Calculations on the Lu2Zr2O7 (110) surface [C2/m, no. 12] (10.9 Å thick) with DFT (LDA) yield an ionization energy of 6.8 eV.
Calculations on the ordered Sc0.6Ga0.2Al0.2N (010) surface [Imm2, no. 44] (6.6 Å thick) with DFT-PBEsol yield an ionization energy of 4.1 eV.
Calculations on the ordered Hf0.5Ti0.5NiSi (11-20) surface [R3m, no. 160] (4.0 Å thick) with DFT-PBEsol yield an ionization energy of 4.0 eV.
With DFT (r2SCAN), we obtain for the ZnMoN2 (11-20) surface [P6_3mc, no. 186] (5.8 Å thick) an ionization energy of 3.8 eV.
Calculations on the ordered Si0.5Sn0.5 (100) surface [Pmna, no. 53] (H-passivated thin film, t = 6.3 Å) with DFT (LDA) yield an ionization energy of 4.8 eV.
With DFT-PBEsol, we obtain for the ordered In0.4Ga0.6Sb (100) surface [I-4m2, no. 119] (4.4 Å thick) an ionization energy of 4.7 eV.
Calculations on a sheet of AuInTe2 [Pccm] (2 layers) with r²SCAN+rVV10 yield an ionization energy of 5.5 eV.
With hybrid DFT (HSE06), we obtain for the (100) surface of MgCdS2 [Pna21] (10.6 Å film) an ionization energy of 6.8 eV.
Calculations on a 2D slab of HfSn2S3Se3 with DFT (r2SCAN) (remark: doubtful) yield an ionization energy of 6.3 eV.
With DFT (r2SCAN), we obtain for the (010) surface of Zn3SSe2 [Cc] (17.6 Å film) an ionization energy of 6.0 eV.
Calculations on a 2D slab of SbTeCl [P3m1, no. 156] (number of layers: 1) with rVV10 (remark: doubtful) yield an ionization energy of 6.9 eV.
With BLYP, we obtain for a (11-20)-oriented film of Sr2BiI (thickness ≈ 10 Å, indices referred to the ordered cell, P substituted for the outermost Bi) an ionization energy of 2.5 eV.
With HSE06+D3, we obtain for a 2D slab of SiBiTe3 [R-3, no. 148] (number of layers: 1) an ionization energy of 5.7 eV.
Calculations on the Hg2ZnTe3 (11-20) surface [P3m1, no. 156] (4.5 Å thick) with hybrid DFT (HSE06) yield an ionization energy of 5.6 eV.
Calculations on the CaMgSi2P4 (100) surface [I-4, no. 82] (12.6 Å thick) with DFT (r2SCAN) yield an ionization energy of 5.5 eV.
With optB88-vdW, we obtain for the Ba2CaF6 (010) surface [Immm, no. 71] (11.9 Å thick) an ionization energy of 6.7 eV.
Calculations on the CsSnFBr2 (010) surface [P2_1/m, no. 11] (6.6 Å thick) with DFT-PBEsol (remark: doubtful: the cells may differ in a second way, such as a distortion that only some of them made, so their differences needn't come from the stated change) yield an ionization energy of 5.8 eV.
Calculations on the ordered Ga0.25Al0.75P0.75As0.25 (11-20) surface [P3m1, no. 156] (9.7 Å thick) with DFT (r2SCAN) yield an ionization energy of 5.8 eV.
Calculations on a sheet of TiSnPtS6 [R3] (3 layers) with r²SCAN+rVV10 (remark: doubtful: the cells may differ in a second way, such as a distortion that only some of them made, so their differences needn't come from the stated change) yield an ionization energy of 6.7 eV.
With DFT (r2SCAN), we obtain for the MgCdHgS3 (010) surface [Imm2, no. 44] (4.1 Å thick) an ionization energy of 6.1 eV.
Calculations on a sheet of B7N4P3 [Cm] (2 layers) with DFT (r2SCAN) (remark: doubtful) yield an ionization energy of 4.3 eV.
With DFT-PBEsol, we obtain for the (100) surface of YAgSe2 [P-421m] (13.2 Å film) an ionization energy of 5.9 eV.
Calculations on the ordered CdS0.4Se0.6 (11-20) surface [R3m, no. 160] (8.5 Å thick) with hybrid DFT (HSE06) yield an ionization energy of 6.4 eV.
With TASK, we obtain for the ordered PbSe0.5Te0.5 (101) surface [P4/nmm, no. 129] (8.4 Å thick) an ionization energy of 4.4 eV.